At the DFT-r2SCAN level, trigonal LaMgAg<sub>2</sub>In<sub>2</sub> [P-3m1] shows an unscreened Drude plasma energy of 4.73 eV, a lowest bare plasma energy over all polarisations of 4.27 eV, an energy of the lowest plasmon mode of 11.09 eV, an opaque-surface solar absorptance α<sub>sol</sub> of 40 %, a T<sub>vis</sub> of a 10 nm film of 29 % and a width of the hyperbolic frequency range of 0.00 eV.